Simulation summary

Task: estimate the r2SCAN result for PuOs3B2 (P6/mmm).
Answer: per-atom electron population of the occupied Pu(6d) states 2.4, centroid of the occupied Pu 6d PDOS (E$_F$ = 0) -3.12 eV, per-atom electron population of the occupied Pu(5f) states 5.3, centroid of the occupied Pu 5f PDOS (E$_F$ = 0) -0.91 eV, per-atom electron population of the occupied Os(5d) states 6.8 and centroid of the occupied Os 5d PDOS (E$_F$ = 0) -3.07 eV

Task: estimate the r2SCAN result for Sc3CoRu2Ga3 (P-62m).
Answer: ρλ figure of merit along the worst transport axis 23.5 ×10⁻¹⁶ Ω m² and current spin polarization 12 %

Q: What does r2SCAN give for Mg4MnTa3N8 (R-3m)?
A: The ρλ figure of merit along the worst transport axis is 30.3 ×10⁻¹⁶ Ω m² and the current spin polarization is -21 %.

Q: What does r2SCAN shifted to the HSE06 gap give for cubic K$_2$NpSnO$_6$ (Fm-3m, No. 225)?
A: The photon energy hν at the 10 per micron onset of direct absorption is 4.15 eV, the α at 589 nm (direct transitions only) is 0.00 per μm and the η$_{max}$ of an ideal 0.5 μm thick solar cell (direct transitions only) is 0.0 %.

Task: estimate the r2SCAN result for ZrMnAs (I4/mmm).
Answer: ρλ figure of merit along the worst transport axis 28.1 ×10⁻¹⁶ Ω m²

Q: What does r2SCAN give for monoclinic Sm$_2$Te$_4$O$_{11}$ (C2/c, No. 15)?
A: The shortest Te–O bond length is 1.84 angstrom and the shortest Sm–O bond length is 2.33 angstrom.

Task: estimate the r2SCAN result for orthorhombic Ca$_2$Pd$_2$Pt (Immm, No. 71).
Answer: unscreened free-electron (Drude) plasma energy 3.44 eV, smallest eigenvalue of the unscreened plasma frequency tensor 2.76 eV, first (lowest) plasmon energy 7.96 eV, solar-weighted absorptance of an optically thick sample 48 %, luminous transmittance T$_{lum}$ for a 10 nm thin film 35 % and spectral width of the indefinite-permittivity range 0.00 eV

Task: estimate the r2SCAN result for tetragonal CaAgAl$_3$ (I4mm, No. 107).
Answer: interband part of Im ε(ω) at a photon energy of 0.5 eV 33, interband part of Im ε(ω) at a photon energy of 0.75 eV 15, interband part of Im ε(ω) at a photon energy of 1 eV 17, interband part of Im ε(ω) at a photon energy of 1.25 eV 22, interband part of Im ε(ω) at a photon energy of 1.5 eV 20 and interband part of Im ε(ω) at a photon energy of 2 eV 25